DFT results

Zn2AlO2N [Cmc21], at 300 K by r2SCAN meta-GGA => median mean free path Λ of thermal energy carriers 240 nm, median v_g of heat-carrying phonons 3.3 km/s, median lifetime of heat-carrying phonons 56 ps
SrNi12B6 [R-3m] by r2SCAN meta-GGA => root-mean-square displacement of Sr along one axis at 0 K 0.040 angstrom, root-mean-square displacement of Ni along one axis at 0 K 0.038 angstrom, root-mean-square displacement of B along one axis at 0 K 0.060 angstrom
Y4Rh7Sn6 [Im-3m] by PBEsol with spin–orbit coupling => phonon energy ħω below which 50% of the resistivity ρ(77 K) arises 12 meV
CaGa4O7 [Pmn21] by r2SCAN meta-GGA => highest infrared-active longitudinal optical mode frequency 803 cm^-1
Sr2Bi2O2Te3 [C2/m] by r2SCAN+rVV10 => strontium phonon band centre 119 cm^-1, bismuth phonon band centre 84 cm^-1, oxygen phonon band centre 358 cm^-1, tellurium phonon band centre 85 cm^-1
Sr2MgAsP [Cmc21] by r2SCAN with spin–orbit coupling => a-axis Seebeck coefficient α_a (undoped, T = 900 K) -398 μV K⁻¹, thermoelectric power of the undoped crystal parallel to the b axis at 900 K -262 μV K⁻¹, undoped c-axis Seebeck coefficient at 900 K -394 μV K⁻¹
K2ZnTe2 [Ibam], at a temperature of 300 K by r2SCAN+rVV10 => force from third-order IFCs as % of that from second-order IFCs at classical thermal displacements 28, % of heat-carrying phonon scattering from 4ph processes 9, Wigner coherence term as a percentage of total κ_L 8
CaIr(BO3)2 [R-3], at 600 K by r2SCAN meta-GGA => frequency below which phonons contribute 50% of κ_L in 100 nm grains 93 cm^-1, frequency below which phonons contribute 90% of κ_L in 100 nm grains 232 cm^-1
Cs2KAl3F12 [R-3m], conduction electrons by r2SCAN with spin–orbit coupling => thermopower at room temperature for a doping level of 1e+18 cm⁻³ -404 μV K⁻¹, thermopower at room temperature for a doping level of 1e+19 cm⁻³ -213 μV K⁻¹, thermopower at room temperature for a doping level of 1e+20 cm⁻³ -68 μV K⁻¹
ZnTa2O6 [P321] by r2SCAN meta-GGA => vibrational free energy F_vib at T = 50 K 68 meV/atom, vibrational free energy F_vib at T = 100 K 66 meV/atom, vibrational free energy F_vib at T = 200 K 57 meV/atom, vibrational free energy F_vib at T = 298 K 41 meV/atom, vibrational free energy F_vib at T = 600 K -44 meV/atom, vibrational free energy F_vib at T = 1000 K -212 meV/atom
Ag2HgSiS4 [I-42m] by r2SCAN meta-GGA => static dielectric constant 13
Sr2TmNbO6 [Imm2] by r2SCAN meta-GGA (remark: has imaginary modes) => largest imaginary phonon frequency -169 cm^-1, max. phonon frequency 859 cm^-1